Calculated properties

| Compound | Symmetry | Case | Functional | Remark | Result |
|---|---|---|---|---|---|
| GaAlPAs | P3m1 | - | MS2 | - | volume 22 A^3/atom |
| C2H10N2O5 | P21212 | - | HSE06+D3(BJ) | - | lowest q = 0 optical phonon frequency ν_opt (minus sign if imaginary) 75.78 cm^-1 |
| C54H58Si2 | No. 2 | - | rVV10 | - | ΔHf -0.1 eV atom⁻¹ |
| SiSbTe3 | No. 8 | - | OFR2 | - | D(E) averaged from about 0.4 eV below to about 0.4 eV above EF 0.424 states/eV per atom |
| Sc4Pt2PdNi | No. 166 | at 8 GPa | SOGGA11 | - | D(E) averaged from about 0.2 eV below to about 0.2 eV above EF 0.623 states/eV per atom |
| scheelite-type BaMoO4 | I41/a | +3% uniaxial strain along [100], other dimensions held | HSE | doubtful | electron effective mass 2.09 m₀ |
| ZrCo5 | No. 216 | - | LDA (VWN) | - | D(E) averaged from about 0.2 eV below to about 0.2 eV above EF 1.421 states/eV per atom; spin polarization ratio near the Fermi energy -67.51 %; maximum local spin moment 1.654 Bohr magnetons |
| K2HfPoO6 | No. 225 | - | GGA-PBEsol | doubtful | mean high-frequency relative permittivity 5.373; long-wavelength index of refraction (isotropic average) 2.318 |